YPaO4 (I41/amd) / r²SCAN / calculated density: 8.26 g cm⁻³ / decomposition energy ΔEd (compound minus competing phases): -156 meV per atom / cohesive energy (E_coh): 7.66 eV/atom
SrBe2N2 (I4/mcm) / r²SCAN / calculated density: 3.74 g cm⁻³ / decomposition energy ΔEd (compound minus competing phases): -122 meV per atom / cohesive energy (E_coh): 5.02 eV/atom
GaBrCl (C2/m) / HSE / calculated band-gap energy: 4.0 eV
AuIn4 (P4/mcc) / r2SCAN+rVV10 / calculated density: 8.93 g cm⁻³ / cohesive energy (E_coh): 2.98 eV/atom / DOS at EF: 0.363 per eV per atom
Ta2Ga6SnC (R-3m), wavelength: 532, thickness: 10 / PBEsol, from the optical spectrum / plasma frequency of the Drude term: 5.75 eV
ScHf3CN3 (Pm-3m) / r²SCAN / calculated density: 11.22 g cm⁻³ / cohesive energy (E_coh): 7.48 eV/atom / DOS at EF: 0.22 per eV per atom
Pa2Os3Al9 (Cmcm) / r2SCAN, at 300 K with vibrations / equilibrium volume at room temperature (r2SCAN + phonons): 16.76 Å³ per atom
MgIn3 (I4/mmm) / r²SCAN / volume: 24 Å³ per atom